First-principles data

| formula | symmetry | case | method | smallest-magnitude principal value of the ¹³C hyperfine tensor [MHz] | middle principal component of the carbon-13 HFC tensor (ordered by magnitude) [MHz] | largest-magnitude principal value of the ¹³C hyperfine tensor [MHz] | part of the ¹³C hyperfine constant a<sub>iso</sub> due to core-electron spin polarization [MHz] |
|---|---|---|---|---|---|---|---|
| 4H-SiC | - | substitutional Os impurity at the Si site, 4H polytype, charge -1, spin 1/2, on the hexagonal site of Si, about Cs symmetry, nucleus: C with 3 Si at 1.85 to 1.88 Å and 1 Os at 2.00 Å, 2.0 Å from the atom with the most spin, mean of 2 alike | HSE06 hybrid DFT | -3.63 | -11.8 | -12.5 | -1.16 |
| C | Fd-3m | Al on C's site next to O on C's site, charge 0, spin 1/2, about Cs symmetry, nucleus: C with 4 C at 1.53 to 1.55 Å, 2.32 Å from the atom with the most spin, mean of 2 alike | HSE06 hybrid DFT | 37.4 | 37.7 | 52.7 | -4.28 |